LaCd5 (space group No. 191); optB88-vdW; calculated band gap: 0.00 eV
HfTaMo2 (space group P4/mmm); OFR2; formation energy: -0.08 eV/atom
Al4CO4 (aluminum tetraoxycarbide) (space group No. 36), +0.5% biaxial strain in the (001) plane; HSE06+BSE; refractive index at 589 nm with excitons: 1.907 [observed: unstrained Al4CO4 (orthorhombic): refractive index = 1.985 (at 589 nm, least principal value)]
FrLiHgTeSe (space group No. 20); DFT (PBEsol) (remark: doubtful); mean electronic relative permittivity: 7.464; long-wavelength refractive index (mean over directions): 2.732
Xe (xenon) (space group No. 194), at 3 GPa; SevenNet-l3i5+D3(BJ) (machine-learned potential); lowest optical phonon at the zone centre (negative if imaginary): 26.94 cm⁻¹
Cu2ZnBr4 (space group No. 111), at 1.5 GPa; DFT (r2SCAN) (remark: without LO-TO splitting); highest zone-center phonon: 215 cm-1
ordered Ba0.25Ca0.75S (space group No. 65); DFT (PBEsol); lowest optical phonon at the zone centre (negative if imaginary): 89.26 cm⁻¹; mean electronic relative permittivity: 5.225; long-wavelength refractive index (mean over directions): 2.286
layered LiMoO2 (space group R-3m), at 2 GPa; DFT (r2SCAN) (remark: without LO-TO splitting); highest zone-center phonon: 667 cm-1
Ba2In2O5 (space group Ima2), +2% biaxial strain in the (001) plane; DFT (PBEsol) (remark: doubtful); static dielectric constant: 16.9
In4NAs3 (space group No. 156), at 6 GPa; TM; density of states within about 0.2 eV of the Fermi level: 0.095 states/eV per atom
TaCuZn2 (space group No. 99); PET-OMat-S (machine-learned potential) (remark: without LO-TO splitting); highest zone-center phonon: 203 cm-1
NbRhAg2 (space group No. 123); DFT (PBEsol); density of states within about 0.2 eV of the Fermi level: 1.010 states/eV per atom; mean Fermi velocity: 3.504 10⁵ m/s
ordered MgS0.25Se0.75 (space group No. 221), +0.8% uniaxial strain along [110]; BLYP; volume: 21.4 Å³/atom
Sc2Te (space group I4/mmm), -1.5% biaxial strain in the (001) plane; DFT (LDA); volume: 20.8 Å³/atom
SnPb3S2Se2 (space group No. 8); DFT (r2SCAN); mean distance from Pb to its 6 nearest neighbours: 3.041 Å; mean distance from Sn to its 6 nearest neighbours: 2.995 Å
CaSnTe2 (space group R-3m); PET-OMat-S (machine-learned potential); lowest optical phonon at the zone centre (negative if imaginary): 59.88 cm⁻¹